Computed values

| Formula | System | Theory | Remark | Result |
|---|---|---|---|---|
| amorphous phase of In-Ga-Zn-O with 3:1:1 cation stoichiometry | In atom (neighbours O at 2.05, 2.08, 2.09 and 2.22 Å; H at 2.02 Å; nearest metal Zn at 3.15 Å; 2.02 Å from the defect) at an O vacancy holding one H (charge +1; as H on metal; the missing O was bonded to 4 In; nearest metals In at 2.1 Å, In at 2.3 Å, In at 2.3 Å, In at 2.5 Å and In at 3.1 Å) | r²SCAN | not checked against measurements; a learned potential made the glass; without the cell's charged background, about 0.2 eV higher per unit of positive charge; with the core hole its sign may differ | In 1s binding energy shift in the initial-state approximation, relative to the In mean in the pristine film 0.27 eV; initial-state ΔBE(In 1s) vs. the same atom without the defect 0.19 eV |
| clean Pt(111) | Hf atom (bonded to 4 Cl, and to 2 Pt of the surface) of intact adsorbed HfCl4, adsorption density 0.94 nm⁻² | r2SCAN+rVV10 | - | distance from Hf to its nearest bonded Cl neighbour 2.33 Å; largest bonded Hf–Cl distance 2.51 Å; shortest Hf–Pt bond length to the surface 2.52 Å; d_max(Hf–Pt) to the surface 2.95 Å; height above the topmost non-hydrogen atom of the adsorbate-free surface 2.4 Å |